| Compound | Space group | Functional | Average volume per atom [Å³ per atom] |
|---|---|---|---|
| AsSbSiZn | #160 | PET-MAD-S 1.6 (machine-learned potential) | 24.7 |